Simulation summary

Crystal; Space group; Case; Theory; Remark; Relative decrease in lattice thermal conductivity κL at room temperature [%]; Excess thermal resistivity at room temperature [m K/kW]
3C-SiC; F-43m; P on C's site, charge +1, no free-carrier scattering, 1e20 defects/cm³; PBEsol (partly with r2SCAN force constants) + T-matrix and Boltzmann transport; "the same calculation in r2SCAN missed its lab check on dopants that give free carriers; the defect's scattering is probably a little low; may not be converged in the phonon mesh"; 38; 1.3
diamond cubic Si; -; interstitial B atom, charge +1, no free-carrier scattering, 1e20 defects/cm³; PBEsol (partly with r2SCAN force constants) + T-matrix and Boltzmann transport; "the same calculation in r2SCAN missed its lab check on dopants that give free carriers; from a small supercell, whose images affect the defect strongly"; 28; 2.9
alpha-Ga2O3; R-3c, #167; Al incorporated on the Ga sublattice, neutral, 1e20 defects/cm³, averaged over directions; HSE06 (partly with r2SCAN force constants) + T-matrix and Boltzmann transport; the same calculation in r2SCAN missed its lab check; 2.5; 1.8